Calculated properties

Within HSE06 hybrid DFT, a Ga dangling bond (backed by three N) near the interface of Al2O3 on Al0.25Ga0.75N(0001) (0.9 Å into the Al0.25Ga0.75N from interface 1, the Ga face, (0001), of Al0.25Ga0.75N against Al2O3, total charge 0, reaction: Ga• + NH3 → Ga-NH2 + H) (remark: one path at one site in one model; the released atom ends up bonded, not free; not checked against measurements) is found to have an energy of the transition state relative to the neutral dangling bond alone and NH3 in the gas of 2.38 eV and an energy of the final state relative to the neutral dangling bond alone and NH3 in the gas of 1.98 eV.
a threefold-coordinated C atom on a top-layer Si site (three C neighbors, one dangling bond) near the polar 4H-SiC/SiO2 interface in model 4 (0.9 Å into the 4H-SiC from interface 1, the Si face, (0001), of 4H-SiC against SiO2, total charge 0, reaction: among the atoms of C• + NH3, a step that breaks Si-N and forms C-N) was studied in HSE06 hybrid DFT (remark: one path at one site in one model; a more direct path may be much lower; not checked against measurements), where its energy of the transition state relative to the neutral dangling bond alone and NH3 in the gas equals 1.25 eV.
Within r²SCAN+rVV10, Si dangling bond with two N and one O back bonds near the Si(001)/Si4O5N2 interface (1.9 Å into the amorphous Si4O5N2 from interface 1, total charge 0, reaction: Si• + NH3 → Si-NH2 + H) (remark: one path at one site in one model; the bonds that change differ from those named; the released atom ends up bonded, not free; not checked against measurements) is found to have an energy of the transition state relative to the neutral dangling bond alone and NH3 in the gas of -0.10 eV and an energy of the final state relative to the neutral dangling bond alone and NH3 in the gas of -1.25 eV.
A Si dangling bond (backed by three Si, a centre of the Pb family) near the interface of (001) silicon with a Si2N2O overlayer (0.8 Å into the Si from interface 1, total charge 0, reaction: Si• + NH3 → Si-NH2 + H) was studied in HISS (remark: one path at one site in one model; the bonds that change differ from those named; the released atom ends up bonded, not free; not checked against measurements), where its energy of the transition state relative to the neutral dangling bond alone and NH3 in the gas equals 1.74 eV.
Within HSE06 hybrid DFT, a Si dangling bond (backed by three Si, a centre of the Pb family) near the interface of SiO2 on Si(110) (0.9 Å into the Si from interface 1, total charge 0, reaction: Si• + NH3 → Si-NH2 + H) (remark: one path at one site in one model; the released atom ends up bonded, not free; an end point may not be fully relaxed; more than one step, with one saddle converged; not checked against measurements) is found to have an energy of the transition state relative to the neutral dangling bond alone and NH3 in the gas of 1.24 eV.
A Si dangling bond (backed by two Si and one Ge, a centre of the Pb family) near the interface of SiO2 on Si0.75Ge0.25(001) coherently strained to Si (0.9 Å into the Si0.75Ge0.25 from interface 1, total charge 0, reaction: Si• + NH3 → Si-NH2 + H) was studied in RPBE (remark: one path at one site in one model; the bonds that change differ from those named; the released atom ends up bonded, not free; may include a change elsewhere in the stack; not checked against measurements), where its energy of the transition state relative to the neutral dangling bond alone and NH3 in the gas equals 1.22 eV.